{"formula": "Ba12Zn11PdZr2S28(10-2) surface", "sg": "P1", "xc": "r2SCAN", "remark": "perhaps lowered by a distortion", "E_surf [J/m²]": 0.55}
{"formula": "BaNiO2(111) surface", "sg": "Cmcm", "case": "spin polarization neglected", "xc": "r2SCAN+rVV10", "E_surf [J/m²]": 1.34}
{"formula": "Sr5O2(AsO4)2(100) surface", "sg": "P21", "xc": "r2SCAN", "E_surf [J/m²]": 0.59}
{"formula": "LiCa7Mg15GaO24(10-12) surface", "sg": "P3m1", "xc": "r2SCAN", "E_surf [J/m²]": 0.82}
{"formula": "Y7AlTcSi7O28(001) surface", "sg": "P1", "xc": "r2SCAN", "E_surf [J/m²]": 1.09}
{"formula": "hcp Fe", "sg": "P63/mmc", "case": "(20-23) surface", "xc": "r2SCAN", "remark": "perhaps lowered by a distortion", "E_surf [J/m²]": 1.67, "expt.": "Fe (Im-3m): mean surface energy 2.1 J/m² (generally measured just below the melting point)"}
{"formula": "YPd5Ag4(010) surface", "sg": "Cmmm", "xc": "r2SCAN", "E_surf [J/m²]": 1.08}
{"formula": "NiAs-type IrSn(10-10) surface", "xc": "r2SCAN", "E_surf [J/m²]": 1.32}
{"formula": "Ti3B4O6N4(0001) surface", "sg": "P312", "xc": "r2SCAN", "E_surf [J/m²]": 0.01}
{"formula": "Sc8Ag4Ga3Sn(321) surface", "sg": "Pm-3m", "xc": "r2SCAN", "E_surf [J/m²]": 1.36}
{"formula": "Ba5Nb2O9(O2)", "sg": "Cmcm", "case": "(130)-oriented surface", "xc": "r2SCAN", "E_surf [J/m²]": 0.70}
{"formula": "ZrAl2Ge(111) surface", "sg": "Pmma", "xc": "r2SCAN", "E_surf [J/m²]": 1.19}